Compound; Case; Method; Remark; log10 θ_mol,eq (fractional, non-reactive) at 250 °C
amorphous SiO2 film surface with an areal OH density of 4.1/nm²; "(2,4-dimethylpentadienyl)(ethylcyclopentadienyl)ruthenium adsorbed on a full inhibitor layer of trimethoxy(propyl)silane (bound by Si(nPr)(OMe)3 + H* → SiC5H13O2* + CH4O; 2.8 per nm²), 1.45 nm² cell, gas at 10 Pa"; transition-state theory on optB88-vdW//r2SCAN+rVV10; "not checked against measurements; one patch of a glass that a learned potential made; the slab has a lower form; with estimated vibrations"; -7.4